Computed values

hydroxylated wurtzite ZnO(0001), with 5.6 bridging OH per nm², surface Zn atom (bonded to 3 O, and to I of the adsorbate; 1.4 Å below the adsorbate-free surface's top heavy atom) beside the adsorbed product of the step O-H* + SnI4 → O-SnI3* + HI, coverage 0.92 per nm² | r2SCAN ΔSCF on r2SCAN+rVV10 geometries (remark: its lab check passed, but had no case like this; the slab has an unscreened polarization field; the slab's own field lowers the top's lines by roughly 0.2 eV against the substrate's; its calibration, in a metal, may not carry over; the product may have lower forms) | binding energy Eb of the zinc 2p3/2 level with respect to the vacuum level of the surface without adsorbates (calibrated to one measured line) 1024.36 eV
amorphous phase of In-Ga-Zn-O with 1:1:4 cation stoichiometry, Zn atom (bonded to 4 O; 2.11 Å from the defect) at an O vacancy (charge +2; the missing O was bonded to 1 In, 1 Ga and 2 Zn; nearest metals Zn at 2.1 Å, Zn at 2.3 Å, Ga at 2.3 Å, In at 2.6 Å and Ga at 2.9 Å) | r²SCAN (remark: such values missed their lab check; a learned potential made the glass) | ⁶⁷Zn NQCC (C_Q) 36.2 MHz | η (EFG) 0.42
(001) facet of SnF4, reaction Sn* + 4 F* + 2 Hacnac(g) → Sn vacancy + SnF2(acnac)2(g) + 2 HF(g) (acnac = 4-iminopent-2-en-2-olate) at a top Sn atom (originally bonded to 6 F), 1.65 nm² surface cell | rev-vdW-DF2//r2SCAN+rVV10 (remark: r2SCAN+rVV10 missed its lab check on which materials etch) | energy of the overall reaction per atom removed 2.42 eV
theta-Al2O3, H_i-H_i associate, charge -1, spin 1/2, about C1 symmetry, nucleus: O with 4 Al at 1.83 to 2.01 Å, 2.24 Å from the atom with the most spin | PBEsol on HSE06 geometries (remark: this charge is never the stable one) | Fermi contact hyperfine coupling a_iso of ¹⁷O -26.3 MHz | axial component of the ¹⁷O hyperfine tensor, (A∥ − A_iso)/2 -5.37 MHz | e²qQ/h for ¹⁷O -0.94 MHz | spin density integrated over the atom's Voronoi cell 0.033 electrons
slab model of the monoclinic Hf0.5Zr0.5O2 (-111) surface (P21/c, free-standing, 6 cation layers), Hf and Zr in alternate planes, bare, doped with 1 Zn for Hf and 1 O vacancy per 44 Å² cell, dopants in the middle layers | r2SCAN on r2SCAN+rVV10 geometries (remark: not checked against measurements) | dissolution energy of wurtzite ZnO in the host, releasing monoclinic HfO2 2.143 eV per Zn | magnitude of the change in the vacuum-level step ΔE_vac due to doping 0.50 eV
Ga1 N1, Mo_i defect, charge +2, spin 1, about Cs symmetry, nucleus: Ga with 4 N at 1.83 to 2.06 Å and 1 Mo at 2.43 Å, 2.43 Å from the atom with the most spin, mean of 2 alike | HSE (remark: the isotropic part lacks core polarization) | smallest-magnitude principal value of the ⁶⁹Ga hyperfine tensor -21.8 MHz | gallium-69 hyperfine parameter along the principal axis of second-strongest coupling -34.6 MHz | largest-magnitude principal value of the ⁶⁹Ga hyperfine tensor -35.2 MHz
NHNH adsorbed on Ir(100) | optB88-vdW//rev-vdW-DF2 (remark: the same calculation in rev-vdW-DF2 missed its lab check on binding energies) | harmonic ΔG_ads at 200 °C, 10 Pa -1.77 eV | harmonic ΔG_ads at 300 °C, 10 Pa -1.49 eV | harmonic ΔG_ads at 400 °C, 10 Pa -1.22 eV
Au at the coincidence interface of Cu(111) with Si-terminated 3C-SiC(111), one solute atom per 0.72 nm², matched at 13:9 surface cells, rotated by 13.9°, SiC strained by -1.4% and -1.4% | r²SCAN (remark: this method missed its lab check; an idealized interface, with no sites tried inside the SiC; the conductor would break within itself first) | change in Griffith work of interfacial separation per solute atom (Rice-Wang, negative if embrittling), solute on the copper fracture surface -0.23 eV | work of separation with solute minus that without, per area (solute on the Cu side of the fracture) -0.05 J/m2
α-cristobalite SiO2(101) with 4.9 single silanols per nm², reaction O-InMe2* + H2O2 → O-InMe(OMe)* + H2O (oxidant's insertion; following O-H* + InMe3 → O-InMe2* + CH4; the grafted In is bonded to one O and one OH of the surface), 1.63 nm² cell | r2SCAN+rVV10 (remark: not checked against measurements) | binding energy of the reactant to the surface (negative if bound) -0.94 eV | ΔE from infinitely separated reactants to infinitely separated products for the best of the sites tested -3.35 eV
HfO2 on Si(001), added P atom (bonded to 2 Si at 2.20 to 2.21 Å with an angle of 104°; 0.4 Å into the Si from the interface) at a Si dangling bond (backed by two Si and one O) with P in place of the Si (charge -2; 0.4 Å into the Si from the interface) in a stack | r2SCAN ΔSCF on HSE06 geometries (remark: atoms' shifts narrowly missed their lab check; one small model of the interface; includes a wider rearrangement of the stack) | P 2p3/2 BE (vs. Si VBM, calibrated to one measured peak) 126.85 eV
OH-covered monoclinic HfO2(-111) (2.3 terminal OH nm⁻², 2.3 bridging OH nm⁻²), band of the bend of OH bonded to two Hf (the higher in wavenumber of 2 such; 2 modes per cell) at the reacting site before the step O-H* + SiCl4 → O-SiCl3* + HCl, cell area 1.3 nm² | r2SCAN+rVV10 (remark: not checked against measurements) | per-cell infrared absorption intensity for light polarized normal to the surface 2.0 km/mol
Al7 Ga1 N8 (space group Cm, No. 8), Pd_i defect, ordered alloy, under the most favorable growth conditions for the defect, Δμ_Pd = -1.05 eV relative to the elemental phase | r2SCAN with HSE06 band edges (remark: a lower state may be missing; not converged with the cell's size; not checked against measurements) | formation energy in the 0 charge state with the Fermi level at the valence band maximum 8.13 eV | formation energy ΔEf with the Fermi level at the center of the bandgap 8.13 eV